Within DFT-r2SCAN, Ce₂Ir₃Cu [R-3m, #166] is found to have a volume per atom of 17.6 Å3/atom.

Within r2SCAN+U, CeAl₂CmO₆ [Imm2, #44] is found to have a volume per atom of 10.7 Å3/atom.

LaPdAuSn [P-6m2, #187] was studied in DFT-r2SCAN, where its volume per atom equals 23.1 Å3/atom.

La4Ag2ZnAl [R-3m] was studied in DFT-r2SCAN, where its volume per atom equals 27.7 Å3/atom.

LaRh₃As [I4mm, #107] was studied in DFT-r2SCAN, where its volume per atom equals 18.2 Å3/atom.

Within DFT-r2SCAN, Ba₃Pd₇Sn₂ [R-3m, #166] is found to have a volume per atom of 22.2 Å3/atom.

Within DFT-r2SCAN, CaLuO(BO₃) [Pnma, #62] is found to have a volume per atom of 12.3 Å3/atom.

Within r2SCAN+rVV10, C₂₄H₃₄O₆ [C2, #5] is found to have a volume per atom of 8.5 Å3/atom.

Within DFT-r2SCAN, Sc5TiPt6 [Immm] is found to have a volume per atom of 17.5 Å3/atom.

Within DFT-r2SCAN, LaTiN2 [Pmmn] is found to have a volume per atom of 14.0 Å3/atom.

Within DFT-r2SCAN, HoMnCu₄P₃ [Pnma, #62] is found to have a volume per atom of 14.2 Å3/atom.

Within r2SCAN+rVV10, CsHBrF [Pm] is found to have a volume per atom of 25.0 Å3/atom.

TiVW₁₄ [Cmmm, #65] was studied in DFT-r2SCAN, where its volume per atom equals 15.7 Å3/atom.

Ca₈Ag₂In [Cm, #8] was studied in DFT-r2SCAN, where its volume per atom equals 32.9 Å3/atom.

KBa₂PuO₆ [P2₁/c, #14] was studied in r2SCAN+U, where its volume per atom equals 17.7 Å3/atom.

Within DFT-r2SCAN, Rh₄Sn₅ [Fmmm, #69] is found to have a volume per atom of 19.5 Å3/atom.